First-principles data

formula; symmetry; case; method; remark; result; observed
hcp Al; -; -; OFR2; -; "density of states within about 0.2 eV of the Fermi level 0.406 states/eV per atom; mean Fermi velocity 14.73 10⁵ m/s; energy relative to the Pm-3n structure -55.34 meV/atom"; -
C2N2S2Se; Pnma; pressure: 1 GPa; evGW0@PBEsol; -; computed band gap 4.05 eV; -
MnCoPd2Ni2; P2/m; +1.5% uniaxial strain along [010]; HSE; -; computed band gap 0.00 eV; -
KBaAs; F-43m; -; CAM-B3LYP; -; "Poisson's ratio (Hill average) 0.274; longitudinal speed of sound in a polycrystal 3.480 km/s; transverse speed of sound in a polycrystal 1.942 km/s; elastic Debye temperature 188.1 K"; -
Al2As3Ga5Sb4; R3m; -; SOGGA; -; formation energy -0.14 eV per atom; -
PtSSe; P63mc; -; HSE06@PBE; -; computed band gap 0.86 eV; -
S; Cmcm; pressure: 3 GPa; HSEsol; -; computed band gap 1.52 eV; S (Fddd) at ambient pressure: band gap = 2.5 eV
MnOs4Co2Pd; I4/mmm; -; r²SCAN; doubtful: it relaxed to a cell whose proportions differ from the given one's by over 8%; "density of states within about 0.2 eV of the Fermi level 0.726 states/eV per atom; spin polarisation near the Fermi level -5.05 %; largest spin moment on one atom 3.382 μB"; -
Mg3Cu4Al; I4/mmm; -; HSE; -; computed band gap 0.00 eV; -
AgF2K; Pmma; -; HSE; -; computed band gap 3.00 eV; -
HgS4SnZn2; I-42m; -2% (001) biaxial strain; r²SCAN; -; electron effective mass 0.67 electron masses; -
Cd3Zn3S2Se4; P3m1; -; SCAN0; -; computed band gap 2.84 eV; -
C10H14FeN4O12; P-1; at 2 GPa; B1WC; -; largest spin moment on one atom 3.701 μB; -
AgTi7; Fm-3m; -; N12; -; volume 16.7 Å³ per atom; -
Zr6CBi; R-3; -; HISS; -; "elastic constant C33 210.1 GPa; elastic constant C44 66.14 GPa; Poisson's ratio (Hill average) 0.264; longitudinal speed of sound in a polycrystal 5.261 km/s; transverse speed of sound in a polycrystal 2.981 km/s; elastic Debye temperature 356.3 K"; -
BaSrHgGe; F-43m; -; PET-OMAD-S (machine-learned potential); -; "longitudinal speed of sound in a polycrystal 2.997 km/s; transverse speed of sound in a polycrystal 1.745 km/s; elastic Debye temperature 183.9 K"; -
Cu2S2SeSn; Cmc21; -; HSE; doubtful: it includes the strain energy of another functional's geometry; formation energy -0.40 eV per atom; -
BaO6SrTi2; P4/mmm; +1.6% (001) biaxial strain; GGA-PBEsol; -; "energy relative to the unstrained cell 6.534 meV/atom; mean in-plane stress, positive in tension 5.478 GPa"; -
MgSc2HfN4; P2/m; -; PET-MAD-S 1.6 (machine-learned potential); -; formation energy -1.97 eV per atom; -
Bi4Sc5Se; I4/mmm; -; r²SCAN; -; volume 25.9 Å³ per atom; -
CrS; P63/mmc; -1.2% (0001) biaxial strain; GGA-PBEsol; -; "energy relative to the unstrained cell 2.209 meV/atom; mean in-plane stress, positive in tension -1.986 GPa"; -
Se8TaW3; P-6m2; -; HSE; -; density of states within about 0.4 eV of the Fermi level 0.150 states/eV per atom; -
Au2CdGeS4; Pmn21; -1.6% (100) biaxial strain; GGA-PBEsol; -; computed smallest direct gap 0.999 eV; -
Au2KP; I-42d; +0.75% (001) biaxial strain; GGA-PBEsol; -; electron effective mass 0.12 electron masses; -